Calculated properties

1. Al₇Au₃Dy in R3̄c: DFT-r2SCAN unscreened intraband plasma energy 3.62 eV, smallest principal Drude plasma energy ħω_p 2.39 eV, first (lowest) plasmon energy 15.62 eV, solar absorptance of an opaque sample 43 %, daylight transmittance of a 10 nm film 14 %, width of the hyperbolic region 0.00 eV
2. CaRh₅Zr₄ in P4/mmm: DFT-r2SCAN unscreened intraband plasma energy 4.61 eV, smallest principal Drude plasma energy ħω_p 4.16 eV, first (lowest) plasmon energy 11.59 eV, −Re(ε)/Im(ε) at a wavelength of 633 nm 0.18, solar absorptance of an opaque sample 43 %, daylight transmittance of a 10 nm film 41 %
3. Al₂Pd₃Zn₃ in P6̄2m: DFT-r2SCAN unscreened intraband plasma energy 5.74 eV, smallest principal Drude plasma energy ħω_p 5.62 eV, first (lowest) plasmon energy 14.70 eV, −Re(ε)/Im(ε) at a wavelength of 633 nm 0.47, solar absorptance of an opaque sample 37 %, daylight transmittance of a 10 nm film 27 %
4. CeMn₂Si₂ in I4/mmm: DFT-r2SCAN unscreened intraband plasma energy 2.20 eV, smallest principal Drude plasma energy ħω_p 1.98 eV, first (lowest) plasmon energy 15.34 eV, solar absorptance of an opaque sample 52 %, daylight transmittance of a 10 nm film 23 %, width of the hyperbolic region 0.00 eV
5. AlMo₂V₃ in P4/mmm: DFT-r2SCAN unscreened intraband plasma energy 2.78 eV, smallest principal Drude plasma energy ħω_p 2.27 eV, first (lowest) plasmon energy 22.44 eV, −Re(ε)/Im(ε) at a wavelength of 633 nm 0.09, solar absorptance of an opaque sample 37 %, daylight transmittance of a 10 nm film 15 %
6. Pd₃Sc₂Zr in Cmmm: DFT-r2SCAN unscreened intraband plasma energy 5.61 eV, smallest principal Drude plasma energy ħω_p 5.03 eV, first (lowest) plasmon energy 11.12 eV, −Re(ε)/Im(ε) at a wavelength of 633 nm 0.92, solar absorptance of an opaque sample 38 %, daylight transmittance of a 10 nm film 58 %
7. PdAu2Sb4 in C2/m: DFT-r2SCAN unscreened intraband plasma energy 5.24 eV, smallest principal Drude plasma energy ħω_p 4.19 eV, first (lowest) plasmon energy 15.35 eV, −Re(ε)/Im(ε) at a wavelength of 633 nm 0.64, solar absorptance of an opaque sample 28 %, daylight transmittance of a 10 nm film 17 %
8. Au₂Cu₂Mg in C2/m: DFT-r2SCAN unscreened intraband plasma energy 8.00 eV, smallest principal Drude plasma energy ħω_p 7.76 eV, −Re(ε)/Im(ε) at a wavelength of 633 nm 2.5, solar absorptance of an opaque sample 22 %, daylight transmittance of a 10 nm film 46 %, width of the hyperbolic region 0.00 eV
9. Mg2TaPt9 in P4/mmm: DFT-r2SCAN unscreened intraband plasma energy 4.17 eV, smallest principal Drude plasma energy ħω_p 3.72 eV, first (lowest) plasmon energy 21.78 eV, solar absorptance of an opaque sample 39 %, daylight transmittance of a 10 nm film 10 %, width of the hyperbolic region 0.00 eV
10. VWIrPt in Pmmm: DFT-r2SCAN unscreened intraband plasma energy 6.14 eV, smallest principal Drude plasma energy ħω_p 5.94 eV, solar absorptance of an opaque sample 38 %, daylight transmittance of a 10 nm film 11 %, width of the hyperbolic region 0.00 eV, ⟨ε2^inter⟩ (800–2500 nm) 30
11. NiIrZnGa in F-43m: DFT-r2SCAN unscreened intraband plasma energy 5.91 eV, first (lowest) plasmon energy 19.36 eV, −Re(ε)/Im(ε) at a wavelength of 633 nm 0.13, solar absorptance of an opaque sample 39 %, daylight transmittance of a 10 nm film 28 %, ⟨ε2^inter⟩ (800–2500 nm) 25
12. TaMn4Zn in F-43m: DFT-r2SCAN unscreened intraband plasma energy 2.46 eV, first (lowest) plasmon energy 16.64 eV, −Re(ε)/Im(ε) at a wavelength of 633 nm 0.19, solar absorptance of an opaque sample 37 %, daylight transmittance of a 10 nm film 16 %, ⟨ε2^inter⟩ (800–2500 nm) 55